Simulation summary

[r2SCAN] Zr2W3Si (space group P63/mmc, hexagonal), (11-20) surface: work function Φ = 3.71 eV
[HSE06] β-CuAlO2: computed bandgap = 1.92 eV
[r2SCAN] Zr4Mn3Fe3Ni2 (space group Amm2, orthorhombic): net magnetic moment μ = 1.07 μB per atom
[r2SCAN+rVV10] La3Bi2Se (space group P-3m1, trigonal): ρ = 7.55 g cm⁻³, energy relative to the most stable decomposition products = 16 meV atom⁻¹, E_coh per atom = 5.03 eV/atom, DOS(E_F) = 0.36 per eV per atom
[HSE06+D3] GeAsS3F (space group C2/m): computed minimum direct band gap = 3.16 eV, ρ = 3.29 g cm⁻³
[r2SCAN] Ir2GeSi (space group P21): ΔE_f = -0.35 eV/atom
[r2SCAN+U+rVV10] NaNiAsO4 (space group R-3, rhombohedral): bulk modulus B_0 = 82 GPa
[HSE06] BaCaMg2Nb2N6 (space group Pmmn, orthorhombic): computed bandgap = 1.83 eV
[r2SCAN+D4] HfTe (space group P4/nmm, tetragonal): volume = 25.2 A^3/atom
[r2SCAN] ErAuO2 (space group R-3m) (remark: 4f moments left out): net magnetic moment μ = 0.00 μB per atom
[r2SCAN] Zr2NiSi4SbTe (space group P4/nmm, tetragonal): ΔE_f = -0.64 eV/atom
[r2SCAN] NaTa10Nb4W7Bi2 (space group P4/mmm, tetragonal): net magnetic moment μ = 0.00 μB per atom
[r2SCAN+rVV10] CdBeTe2 (space group I-42d, tetragonal): bulk modulus B_0 = 51 GPa
[r2SCAN] CdIn2SnN4 (space group Pmc21, orthorhombic): net magnetic moment μ = 0.00 μB per atom
[r2SCAN] Na2IrN (space group Cmcm, orthorhombic): net magnetic moment μ = 0.00 μB per atom
[the study of doping limits (r2SCAN+rVV10, against HSE06's band edges)] Ga5AlSb5As (space group P3m1, trigonal): p-type pinning energy relative to the VBM = -1.05 eV, n-type Fermi-level pinning position below the conduction band edge = -0.37 eV